Relaxed structures from a DFT study of these cases:
- an O dangling bond (backed by one Si) with added F near the interface of SiO2 on the polar faces of 4H-SiC
- an O dangling bond (backed by one Si) near the interface of SiO2 on the polar faces of 4H-SiC

They can include metastable forms and reference structures, such as a clean host or a free molecule. Learned potentials proposed many of the starting structures, and made any amorphous part.

A periodic cell (C91FH7O63Si120), relaxed in r2SCAN:
282
Lattice="11.0972 0 0 -0.4268 11.089 0 -0.8096 0.6209 25.9901" pbc="T T T"
C 4.056 4.628 0.51
C 4.925 1.628 0.643
C 3.164 7.619 0.621
C 7.955 1.036 0.729
C 0.963 5.295 0.719
C 6.151 6.858 0.696
C 8.27 9.022 0.698
C 10.844 0.106 0.759
C 1.879 2.378 0.755
C 10.006 3.045 0.782
C 7.026 3.884 0.773
C 9.179 6.061 0.804
C 0.177 8.284 0.797
C 5.296 9.81 0.778
C 2.311 10.556 0.753
Si 3.62 2.893 1.228
Si 2.748 5.849 1.162
Si 6.587 2.169 1.34
Si 5.73 5.125 1.289
Si 7.846 7.318 1.343
Si 4.869 8.08 1.324
Si 1.89 8.814 1.333
Si 7.026 10.316 1.259
Si 1.452 0.656 1.371
Si 0.596 3.574 1.376
Si 8.731 4.312 1.381
Si -0.232 6.583 1.428
Si 9.975 9.495 1.369
Si 4.026 11.038 1.354
Si 9.627 1.359 1.487
C 2.744 5.838 3.123
C 6.589 2.146 3.231
C 3.614 2.892 3.161
C 5.723 5.106 3.193
C 7.87 7.314 3.23
C 4.872 8.066 3.212
C 1.899 8.8 3.226
C 7.028 10.307 3.186
C 4.029 11.03 3.237
C 1.462 0.664 3.256
C 9.595 1.383 3.326
C 0.612 3.604 3.258
C 8.729 4.352 3.257
C -0.227 6.567 3.283
C 9.994 9.516 3.255
Si 5.303 3.382 3.837
Si 2.334 4.121 3.816
Si 7.431 5.59 3.85
Si 4.442 6.336 3.818
Si 1.491 7.069 3.846
Si 6.585 8.567 3.83
Si 6.164 0.424 3.855
Si 3.178 1.174 3.851
Si 0.203 1.891 3.915
Si 8.292 2.629 3.884
Si 10.438 4.84 3.886
Si 9.575 7.801 3.883
Si 3.6 9.302 3.859
Si 0.612 10.022 3.874
Si 8.719 10.747 3.893
C 5.308 3.376 5.741
C 2.337 4.121 5.732
C 7.437 5.592 5.744
C 4.449 6.338 5.726
C 1.488 7.069 5.744
C 6.585 8.561 5.734
C 6.165 0.413 5.751
C 3.178 1.167 5.756
C 0.195 1.893 5.792
C 8.292 2.628 5.767
C 10.437 4.846 5.767
C 9.579 7.803 5.768
C 3.602 9.298 5.756
C 0.616 10.025 5.771
C 8.719 10.751 5.777
Si 1.476 0.664 6.401
Si 9.573 1.393 6.387
Si 6.582 2.134 6.376
Si 3.607 2.887 6.385
Si 0.633 3.625 6.38
Si 8.722 4.358 6.373
Si 5.725 5.106 6.36
Si 2.757 5.84 6.381
Si -0.222 6.575 6.371
Si 7.86 7.323 6.364
Si 4.88 8.062 6.37
Si 1.902 8.794 6.388
Si 10.006 9.527 6.399
Si 7.01 10.274 6.396
Si 4.032 11.021 6.387
C 5.723 5.109 8.245
C -0.218 6.581 8.249
C 7.856 7.331 8.242
C 1.473 0.668 8.29
C 9.57 1.391 8.262
C 6.578 2.126 8.26
C 3.609 2.883 8.284
C 0.637 3.627 8.26
C 8.725 4.357 8.252
C 2.754 5.84 8.279
C 4.882 8.061 8.266
C 1.901 8.795 8.279
C 10.005 9.534 8.284
C 7.009 10.279 8.289
C 4.031 11.017 8.283
Si 6.988 3.855 8.849
Si 9.159 6.113 8.837
Si 7.869 0.916 8.927
Si 4.883 1.646 8.941
Si 1.904 2.398 8.928
Si 10.032 3.106 8.862
Si 4.031 4.606 8.922
Si 1.048 5.345 8.918
Si 6.16 6.828 8.898
Si 3.185 7.564 8.922
Si 0.194 8.299 8.91
Si 8.292 9.043 8.913
Si 5.305 9.78 8.928
Si 2.328 10.521 8.918
Si -0.668 11.264 8.915
C 10.044 3.095 10.725
C 6.978 3.849 10.702
C 9.156 6.122 10.685
C 7.87 0.925 10.838
C 1.899 2.411 10.825
C 4.034 4.608 10.822
C 1.044 5.345 10.822
C 6.159 6.828 10.794
C 3.187 7.571 10.823
C 0.187 8.296 10.799
C 8.288 9.045 10.807
C 5.304 9.782 10.83
C 2.323 10.526 10.803
C -0.677 11.276 10.803
C 4.882 1.645 10.86
Si 8.718 4.365 11.131
Si 1.462 0.68 11.421
Si 5.758 5.095 11.418
Si -0.265 6.563 11.425
Si 7.871 7.301 11.412
Si 1.888 8.806 11.438
Si 10.005 9.546 11.419
Si 9.577 1.429 11.481
Si 6.595 2.169 11.484
Si 3.6 2.893 11.498
Si 0.596 3.63 11.481
Si 2.756 5.846 11.469
Si 4.891 8.062 11.485
Si 7.01 10.283 11.462
Si 4.015 11.001 11.496
C 8.757 4.329 12.854
C 1.472 0.672 13.265
C 5.815 5.072 13.293
C -0.286 6.532 13.32
C 7.9 7.261 13.301
C 1.876 8.802 13.301
C 10.013 9.556 13.281
C 7.016 10.277 13.342
C 9.581 1.449 13.441
C 6.612 2.181 13.421
C 3.593 2.892 13.408
C 0.57 3.629 13.412
C 2.782 5.851 13.352
C 4.916 8.052 13.414
C 4.017 10.976 13.408
Si 7.627 5.433 13.846
Si 8.349 2.886 13.93
Si 10.2 4.801 13.923
Si 1.422 7.075 13.926
Si 9.593 7.816 13.881
Si 0.609 10.056 13.927
Si 6.158 0.428 14.005
Si 3.149 1.148 13.985
Si 0.223 1.889 14.025
Si 5.31 3.419 14.02
Si 2.283 4.16 14.042
Si 4.535 6.3 13.964
Si 6.652 8.525 13.994
Si 8.722 10.779 13.964
Si 3.548 9.221 14.069
C 8.704 4.411 15.181
H 1.295 7.196 15.362
O 9.529 7.952 15.5
O 6.048 0.403 15.61
O 2.939 1.021 15.602
O 0.44 1.695 15.643
O 5.355 3.644 15.639
O 2.325 4.262 15.63
O 4.759 6.188 15.571
O 6.984 8.561 15.615
O 0.644 10.246 15.56
O 8.72 10.515 15.583
O 3.332 8.965 15.668
Si 8.48 9.008 16.167
Si 1.493 0.592 16.27
H 8.692 4.447 16.266
F 0.482 5.421 16.508
Si 4.967 4.925 16.607
Si 2.045 5.152 17.063
O 2.412 6.785 17.075
Si 3.076 8.228 17.136
Si 6.252 0.726 17.18
O 7.51 1.726 17.289
O 3.681 4.709 17.515
O 6.164 5.243 17.66
O 8.75 8.946 17.726
O 4.924 1.451 17.77
O 4.558 8.172 17.777
O 1.681 0.436 17.855
O 6.097 10.38 17.895
O 10.076 1.425 17.993
O 2.129 9.137 18.089
Si 8.686 2.089 18.364
O 8.765 3.727 18.46
O 1.459 4.516 18.473
O 8.963 6.452 18.68
Si 5.585 9.034 18.654
Si 8.4 7.946 18.95
Si 1.494 10.34 18.958
O 6.788 8.035 19.065
Si 4.575 2.186 19.183
Si 5.868 5.02 19.27
O 3.011 2.519 19.358
Si 8.734 5.021 19.433
O 5.471 3.469 19.466
O 0.072 10.018 19.65
Si 1.906 3.632 19.723
O 8.113 1.472 19.78
H 4.872 5.931 19.825
O 4.851 9.506 20.002
O 7.262 5.178 20.09
O 2.509 10.664 20.205
O 5.023 1.111 20.303
O 0.577 2.888 20.318
O 9.07 8.551 20.279
O 9.828 4.809 20.603
Si 4.068 10.731 20.681
Si 10.09 9.688 20.8
O 2.454 4.571 20.977
Si 8.649 1.157 21.261
Si -0.516 3.558 21.31
O 9.227 10.967 21.293
O 9.497 2.454 21.757
O 1.06 6.681 21.767
O -0.226 9.031 22.07
O 7.345 0.906 22.223
Si 1.629 5.218 22.205
O 4.514 10.632 22.244
O 0.356 4.23 22.539
Si 0.194 7.638 22.739
Si 5.614 11.504 23.062
O 9.959 6.806 23.199
O 2.488 5.504 23.562
O 5.211 1.552 23.835
O 1.127 7.924 24.049
O 8.811 4.467 24.108
O 4.117 3.699 24.232
O 9.767 2.036 24.33
O 5.069 5.986 24.317
O 3.931 8.182 24.269
O 6.676 8.238 24.281
O 2.389 10.118 24.338
O 8.704 10.372 24.335
O 6.15 10.649 24.323
O -0.007 11.231 24.333
O 2.608 1.59 24.371
Si 9.587 5.879 24.456
Si 3.667 5.17 24.609
Si 4.07 2.199 24.741
Si 5.313 7.51 24.812
Si 2.432 8.558 24.753
Si 7.31 9.667 24.829
Si 1.494 11.318 24.895
Si 9.626 11.624 24.879
Si 8.79 3.123 25.039
O 7.437 2.139 25.325
O -0.103 5.66 25.286
O 8.556 6.773 25.353
H 0.989 3.012 25.65
H 6.245 4.494 25.669
H -0.652 8.857 25.692
H 4.454 10.443 25.676

A periodic cell (C91FH7O63Si120, charge -1, net moment 1 μB), relaxed in r2SCAN:
282
Lattice="11.0972 0 0 -0.4268 11.089 0 -0.8096 0.6209 25.9901" pbc="T T T"
C 4.06 4.633 0.509
C 3.167 7.622 0.628
C 7.959 1.039 0.74
C 4.93 1.632 0.651
C 0.97 5.298 0.731
C 6.155 6.861 0.704
C 8.274 9.024 0.709
C 10.849 0.107 0.771
C 1.883 2.381 0.763
C 10.01 3.05 0.793
C 7.031 3.888 0.782
C 9.183 6.064 0.816
C 0.181 8.286 0.806
C 5.3 9.813 0.788
C 2.315 10.558 0.762
Si 3.624 2.897 1.235
Si 2.752 5.851 1.173
Si 5.735 5.128 1.297
Si 4.874 8.082 1.334
Si 1.894 8.815 1.343
Si 7.031 10.318 1.272
Si 1.457 0.659 1.381
Si 6.593 2.173 1.351
Si 0.602 3.577 1.387
Si 8.736 4.316 1.393
Si -0.227 6.582 1.437
Si 7.852 7.318 1.354
Si 9.98 9.496 1.381
Si 4.031 11.041 1.364
Si 9.632 1.362 1.498
C 2.749 5.842 3.131
C 6.592 2.152 3.239
C 3.618 2.899 3.166
C 5.727 5.111 3.2
C 7.875 7.316 3.238
C 4.877 8.07 3.22
C 1.904 8.803 3.234
C 7.032 10.311 3.195
C 4.033 11.035 3.244
C 1.467 0.669 3.262
C 9.6 1.388 3.334
C 0.617 3.608 3.267
C 8.734 4.356 3.267
C -0.222 6.57 3.292
C 9.998 9.519 3.264
Si 5.308 3.387 3.848
Si 2.338 4.125 3.827
Si 4.448 6.339 3.83
Si 6.591 8.569 3.84
Si 6.17 0.43 3.865
Si 3.184 1.179 3.859
Si 0.208 1.895 3.924
Si 8.296 2.633 3.895
Si 10.443 4.843 3.898
Si 7.436 5.593 3.862
Si 1.495 7.07 3.857
Si 9.58 7.801 3.893
Si 3.606 9.306 3.867
Si 0.619 10.026 3.881
Si 8.725 10.751 3.901
C 5.311 3.383 5.75
C 2.339 4.127 5.741
C 4.454 6.342 5.736
C 6.592 8.563 5.741
C 6.169 0.421 5.757
C 3.185 1.176 5.76
C 0.2 1.899 5.798
C 8.295 2.634 5.776
C 10.44 4.849 5.778
C 7.441 5.595 5.754
C 1.49 7.072 5.756
C 9.584 7.806 5.774
C 3.608 9.304 5.76
C 0.623 10.032 5.773
C 8.724 10.759 5.781
Si 1.484 0.672 6.406
Si 9.579 1.402 6.396
Si 6.584 2.144 6.39
Si 3.61 2.896 6.395
Si 0.635 3.629 6.395
Si 8.725 4.362 6.388
Si 5.731 5.11 6.377
Si 2.762 5.845 6.393
Si -0.221 6.577 6.387
Si 7.867 7.324 6.377
Si 4.884 8.067 6.378
Si 1.909 8.8 6.392
Si 10.011 9.533 6.396
Si 7.014 10.279 6.397
Si 4.036 11.028 6.393
C 1.485 0.678 8.29
C 9.578 1.404 8.268
C 6.579 2.139 8.275
C 3.61 2.894 8.293
C 0.636 3.632 8.275
C 8.729 4.359 8.263
C 5.732 5.112 8.263
C 2.762 5.845 8.289
C -0.22 6.581 8.266
C 7.868 7.329 8.256
C 4.886 8.067 8.27
C 1.909 8.801 8.278
C 10.014 9.54 8.27
C 7.012 10.282 8.281
C 4.034 11.024 8.285
Si 7.872 0.919 8.915
Si 4.875 1.655 8.944
Si 1.906 2.411 8.94
Si 10.028 3.124 8.888
Si 7.005 3.867 8.879
Si 4.038 4.614 8.938
Si 1.056 5.349 8.925
Si 9.158 6.097 8.871
Si 6.162 6.836 8.903
Si 3.188 7.571 8.928
Si 0.2 8.309 8.9
Si 8.3 9.054 8.899
Si 5.307 9.788 8.928
Si 2.332 10.528 8.921
Si -0.657 11.27 8.899
C 7 3.856 10.743
C 9.155 6.091 10.736
C 7.874 0.922 10.81
C 1.902 2.426 10.846
C 10.036 3.114 10.762
C 4.048 4.618 10.847
C 1.058 5.351 10.825
C 6.165 6.84 10.793
C 3.191 7.576 10.833
C 0.198 8.309 10.777
C 8.302 9.06 10.779
C 5.304 9.79 10.829
C 2.327 10.531 10.805
C -0.653 11.275 10.771
C 4.863 1.651 10.861
Si 8.725 4.339 11.283
Si 1.474 0.685 11.418
Si 9.6 1.401 11.426
Si 6.583 2.148 11.439
Si 5.781 5.11 11.431
Si -0.243 6.581 11.392
Si 7.882 7.325 11.383
Si 1.894 8.812 11.436
Si 10.021 9.555 11.387
Si 7.018 10.284 11.439
Si 3.6 2.908 11.524
Si 0.599 3.643 11.494
Si 2.768 5.852 11.477
Si 4.899 8.068 11.482
Si 4.014 11.001 11.499
C 8.715 4.28 13.072
C 7.906 7.333 13.24
C 10.029 9.572 13.244
C 1.474 0.699 13.261
C 9.606 1.392 13.337
C 6.584 2.136 13.338
C 5.837 5.114 13.313
C -0.258 6.585 13.252
C 1.876 8.819 13.312
C 7.014 10.287 13.319
C 0.556 3.667 13.448
C 2.785 5.871 13.38
C 4.917 8.065 13.42
C 4.003 10.981 13.424
C 3.595 2.932 13.48
Si 8.319 2.639 13.82
Si 9.611 7.846 13.83
Si 10.235 4.922 13.935
Si 7.659 5.573 13.884
Si 1.425 7.096 13.904
Si 0.612 10.077 13.911
Si 8.736 10.761 13.912
Si 6.15 0.413 13.98
Si 3.145 1.158 14.001
Si 0.213 1.893 13.999
Si 5.371 3.422 13.975
Si 4.553 6.312 13.955
Si 6.666 8.548 13.959
Si 2.253 4.202 14.072
Si 3.551 9.222 14.062
C 8.954 5.387 15.289
H 1.237 7.142 15.35
F 8.444 2.776 15.394
O 9.583 8.02 15.454
O 0.63 10.255 15.55
O 8.718 10.535 15.541
O 6.08 0.444 15.59
O 2.902 1.047 15.616
O 0.409 1.708 15.622
O 5.553 3.629 15.601
O 4.793 6.164 15.579
O 7.01 8.553 15.584
O 2.006 4.475 15.684
O 3.331 8.919 15.673
Si 8.499 9.034 16.133
Si 1.445 0.604 16.271
H 8.961 5.469 16.368
Si 5.207 4.909 16.541
Si 2.41 5.111 17.129
O 2.427 6.728 17.102
Si 3.075 8.22 17.139
Si 6.26 0.703 17.179
O 7.459 1.692 17.445
O 3.899 4.554 17.417
O 6.302 5.28 17.656
O 8.759 8.91 17.692
O 4.884 1.374 17.76
O 4.529 8.112 17.825
O 6.069 10.309 17.821
O 1.275 11.505 17.848
O 10.095 1.301 18.095
O 2.088 9.084 18.08
Si 8.767 2.009 18.398
O 1.532 4.557 18.365
O 8.815 3.699 18.454
Si 5.595 9.002 18.642
O 8.991 6.424 18.677
Si 8.416 7.923 18.925
Si 1.493 10.325 18.948
O 6.799 7.998 19.041
Si 4.599 2.17 19.144
O 3.044 2.581 19.303
Si 5.95 4.991 19.256
O 5.521 3.448 19.382
Si 8.772 4.972 19.421
Si 1.924 3.666 19.679
O 0.097 9.989 19.671
H 4.913 5.886 19.764
O 8.074 1.559 19.862
O 4.9 9.519 19.997
O 7.307 5.155 20.113
O 2.544 10.637 20.172
O 5.005 1.138 20.316
O 0.606 2.939 20.257
O 9.076 8.541 20.253
O 9.855 4.807 20.616
Si 4.096 10.735 20.672
Si 10.08 9.686 20.792
O 2.462 4.647 20.897
Si 8.668 1.173 21.278
Si -0.478 3.553 21.3
O 9.212 10.95 21.297
O 9.591 2.424 21.79
O 1.063 6.702 21.759
O -0.253 9.028 22.079
Si 1.656 5.245 22.174
O 4.548 10.64 22.234
O 7.385 0.93 22.287
O 0.422 4.22 22.512
Si 0.191 7.644 22.744
Si 5.636 11.514 23.077
O 9.97 6.791 23.205
O 2.534 5.52 23.519
O 5.209 1.551 23.844
O 1.134 7.925 24.047
O 8.825 4.464 24.114
O 4.114 3.699 24.235
O 5.085 5.987 24.322
O 3.934 8.177 24.275
O 6.681 8.241 24.289
O 2.394 10.119 24.344
O 8.705 10.376 24.348
O 6.144 10.646 24.342
O -0.003 11.228 24.344
O 2.611 1.589 24.379
O 9.779 2.039 24.351
Si 9.596 5.877 24.47
Si 3.678 5.176 24.607
Si 4.073 2.2 24.752
Si 5.321 7.512 24.824
Si 2.436 8.559 24.763
Si 7.312 9.67 24.844
Si 1.497 11.318 24.907
Si 9.631 11.625 24.893
Si 8.796 3.125 25.052
O 7.441 2.145 25.333
O -0.091 5.657 25.293
O 8.562 6.77 25.36
H 0.991 3.014 25.658
H 6.253 4.497 25.678
H -0.649 8.86 25.701
H 4.459 10.446 25.686

A periodic cell (C91FH7O63Si120, net moment 2 μB), relaxed in r2SCAN:
282
Lattice="11.0972 0 0 -0.4268 11.089 0 -0.8096 0.6209 25.9901" pbc="T T T"
C 4.069 4.629 0.511
C 3.178 7.618 0.631
C 7.967 1.035 0.741
C 4.939 1.628 0.652
C 0.98 5.295 0.732
C 6.165 6.856 0.705
C 8.282 9.021 0.706
C 10.858 0.105 0.769
C 1.893 2.376 0.763
C 10.02 3.046 0.79
C 7.04 3.884 0.782
C 9.191 6.061 0.817
C 0.19 8.282 0.806
C 5.31 9.809 0.786
C 2.325 10.554 0.761
Si 3.633 2.892 1.239
Si 2.761 5.847 1.176
Si 5.746 5.124 1.3
Si 4.885 8.079 1.337
Si 1.903 8.811 1.346
Si 7.04 10.315 1.275
Si 1.467 0.655 1.382
Si 6.603 2.169 1.353
Si 0.612 3.573 1.388
Si 8.744 4.312 1.395
Si -0.218 6.579 1.439
Si 7.861 7.314 1.356
Si 9.989 9.492 1.382
Si 4.041 11.036 1.365
Si 9.64 1.359 1.499
C 2.757 5.838 3.133
C 6.601 2.147 3.24
C 3.626 2.894 3.167
C 5.736 5.107 3.201
C 7.883 7.313 3.239
C 4.886 8.066 3.221
C 1.912 8.799 3.235
C 7.04 10.307 3.196
C 4.042 11.031 3.244
C 1.475 0.664 3.262
C 9.608 1.384 3.334
C 0.625 3.605 3.267
C 8.742 4.352 3.268
C -0.215 6.566 3.293
C 10.006 9.515 3.263
Si 5.316 3.383 3.849
Si 2.346 4.121 3.828
Si 4.456 6.335 3.831
Si 6.599 8.564 3.842
Si 6.178 0.426 3.865
Si 3.192 1.175 3.859
Si 0.217 1.891 3.924
Si 8.304 2.629 3.896
Si 10.451 4.839 3.899
Si 7.445 5.589 3.863
Si 1.502 7.066 3.858
Si 9.588 7.798 3.893
Si 3.614 9.301 3.867
Si 0.627 10.022 3.881
Si 8.733 10.748 3.902
C 2.346 4.122 5.742
C 4.461 6.337 5.738
C 6.599 8.559 5.743
C 6.177 0.417 5.759
C 3.192 1.172 5.761
C 0.207 1.895 5.799
C 8.302 2.63 5.778
C 5.318 3.379 5.751
C 10.447 4.845 5.78
C 7.448 5.591 5.756
C 1.497 7.068 5.757
C 9.591 7.802 5.776
C 3.616 9.3 5.761
C 0.63 10.027 5.774
C 8.731 10.755 5.783
Si 1.491 0.668 6.404
Si 9.586 1.398 6.396
Si 6.591 2.14 6.39
Si 3.617 2.892 6.394
Si 0.642 3.625 6.395
Si 8.732 4.358 6.388
Si 5.738 5.106 6.376
Si 2.769 5.84 6.392
Si -0.215 6.573 6.387
Si 7.875 7.32 6.378
Si 4.892 8.063 6.377
Si 1.915 8.795 6.391
Si 10.018 9.529 6.396
Si 7.021 10.275 6.396
Si 4.043 11.023 6.391
C 1.49 0.674 8.291
C 9.585 1.4 8.271
C 6.586 2.135 8.277
C 3.616 2.889 8.294
C 0.642 3.628 8.277
C 8.735 4.355 8.266
C 5.739 5.107 8.265
C 2.767 5.84 8.291
C -0.214 6.577 8.269
C 7.874 7.324 8.259
C 4.892 8.063 8.271
C 1.915 8.797 8.279
C 10.019 9.536 8.273
C 7.018 10.278 8.283
C 4.04 11.02 8.286
Si 7.877 0.915 8.914
Si 4.881 1.651 8.941
Si 1.912 2.406 8.938
Si 10.034 3.12 8.888
Si 7.011 3.864 8.879
Si 4.044 4.61 8.936
Si 1.061 5.345 8.925
Si 9.163 6.093 8.872
Si 6.169 6.832 8.902
Si 3.194 7.566 8.925
Si 0.205 8.304 8.898
Si 8.306 9.05 8.898
Si 5.313 9.784 8.924
Si 2.338 10.524 8.918
Si -0.651 11.265 8.897
C 7.005 3.853 10.747
C 9.159 6.086 10.742
C 7.879 0.918 10.813
C 1.907 2.422 10.849
C 10.04 3.11 10.766
C 4.053 4.614 10.849
C 1.062 5.346 10.829
C 6.17 6.836 10.796
C 3.196 7.571 10.832
C 0.202 8.304 10.779
C 8.307 9.056 10.783
C 5.309 9.785 10.829
C 2.33 10.527 10.806
C -0.648 11.27 10.774
C 4.869 1.648 10.862
Si 8.73 4.334 11.286
Si 1.478 0.681 11.415
Si 9.605 1.397 11.421
Si 6.589 2.146 11.436
Si 5.786 5.106 11.43
Si -0.239 6.577 11.392
Si 7.886 7.321 11.384
Si 1.899 8.806 11.427
Si 10.025 9.549 11.385
Si 7.022 10.279 11.434
Si 3.605 2.906 11.517
Si 0.603 3.637 11.493
Si 2.772 5.848 11.472
Si 4.903 8.064 11.476
Si 4.019 10.997 11.489
C 8.719 4.274 13.081
C 7.908 7.33 13.248
C 10.032 9.565 13.249
C 1.477 0.694 13.268
C 9.61 1.387 13.338
C 6.589 2.134 13.345
C 5.84 5.111 13.32
C -0.256 6.58 13.258
C 1.882 8.811 13.305
C 7.017 10.284 13.322
C 2.787 5.867 13.379
C 4.919 8.062 13.421
C 4.006 10.977 13.417
C 3.6 2.93 13.481
C 0.559 3.659 13.458
Si 8.325 2.632 13.82
Si 9.613 7.841 13.835
Si 10.24 4.918 13.938
Si 7.66 5.57 13.886
Si 1.429 7.091 13.899
Si 0.619 10.063 13.897
Si 8.74 10.757 13.907
Si 6.151 0.41 13.964
Si 3.155 1.157 13.985
Si 0.213 1.885 13.999
Si 5.373 3.421 13.975
Si 4.552 6.309 13.951
Si 6.665 8.544 13.958
Si 2.258 4.199 14.068
Si 3.553 9.219 14.05
C 8.956 5.381 15.294
H 1.246 7.144 15.346
F 8.467 2.737 15.409
O 9.579 8.019 15.464
O 0.653 10.229 15.543
O 8.723 10.545 15.547
O 6.071 0.449 15.584
O 2.921 1.044 15.611
O 0.392 1.671 15.643
O 5.548 3.627 15.61
O 4.778 6.165 15.583
O 7.004 8.564 15.592
O 2.009 4.474 15.685
O 3.327 8.932 15.67
Si 8.495 9.037 16.126
Si 1.477 0.577 16.238
H 8.967 5.497 16.37
Si 5.193 4.911 16.537
Si 2.404 5.12 17.123
O 2.419 6.737 17.113
Si 3.063 8.23 17.127
Si 6.161 0.712 17.161
O 3.889 4.559 17.429
O 7.333 1.766 17.459
O 4.799 1.394 17.737
O 6.283 5.281 17.668
O 8.748 8.957 17.698
O 4.519 8.13 17.814
O 1.209 11.512 17.837
O 6.028 10.36 17.853
O 9.974 1.415 17.956
O 2.081 9.104 18.074
Si 8.569 2.144 18.398
O 1.51 4.565 18.353
O 8.756 3.755 18.501
Si 5.559 9.026 18.648
O 8.953 6.475 18.71
Si 8.391 7.986 18.937
Si 1.477 10.334 18.94
O 6.779 8.044 19.049
Si 4.544 2.179 19.138
O 2.991 2.576 19.314
Si 5.889 5.001 19.255
O 5.499 3.44 19.377
Si 8.715 5.057 19.479
Si 1.884 3.683 19.673
O 0.063 10.032 19.66
O 8.241 1.419 19.808
H 4.842 5.885 19.757
O 4.849 9.516 20.002
O 7.24 5.178 20.133
O 0.526 2.976 20.215
O 2.512 10.668 20.168
O 5 1.133 20.277
O 9.046 8.6 20.269
O 9.81 4.853 20.643
Si 4.065 10.746 20.674
Si -0.995 9.685 20.829
O 2.44 4.631 20.896
Si 8.701 1.154 21.33
Si -0.509 3.596 21.313
O 9.28 10.973 21.368
O 9.533 2.476 21.771
O 1.067 6.689 21.759
O -0.215 9.008 22.075
O 7.359 0.928 22.225
Si 1.663 5.239 22.188
O 4.525 10.664 22.228
O 0.415 4.218 22.512
Si 0.208 7.624 22.764
Si 5.626 11.515 23.076
O 9.977 6.786 23.207
O 2.541 5.507 23.521
O 5.225 1.563 23.84
O 8.84 4.455 24.106
O 1.153 7.907 24.055
O 4.118 3.695 24.231
O 9.775 2.027 24.331
O 5.09 5.984 24.318
O 3.946 8.177 24.274
O 6.687 8.239 24.285
O 2.394 10.109 24.338
O 8.715 10.372 24.34
O 6.166 10.644 24.312
O 0.006 11.23 24.338
O 2.628 1.578 24.372
Si 9.6 5.871 24.478
Si 3.689 5.171 24.618
Si 4.081 2.199 24.758
Si 5.33 7.507 24.827
Si 2.451 8.554 24.772
Si 7.323 9.664 24.844
Si 1.507 11.313 24.909
Si 9.641 11.619 24.897
Si 8.805 3.118 25.054
O 7.451 2.137 25.331
O -0.084 5.659 25.292
O 8.559 6.76 25.359
H 1.001 3.01 25.657
H 6.262 4.494 25.678
H -0.64 8.856 25.701
H 4.469 10.44 25.684
